Calculated properties

| compound | symmetry | theory | atomic volume [Å³/atom] |
|---|---|---|---|
| UCm2N4 | Pbam | r2SCAN | 14.9 |
| Rb3PdF6 | P21/c | r2SCAN | 18.9 |
| Sc3AgAl3Ge2 | P-62m | r2SCAN | 17.9 |
| Ca3TeSe2 | P-3m1 | r2SCAN+rVV10 | 27.7 |
| La6MgZn3 | P21/m | r2SCAN | 29.0 |
| La3Zn4Al4 | Immm | r2SCAN | 22.3 |
| Sc2SnSe4 | C2/m | r2SCAN+rVV10 | 26.1 |
| Gd3Pt5 | P-62m | r2SCAN | 20.6 |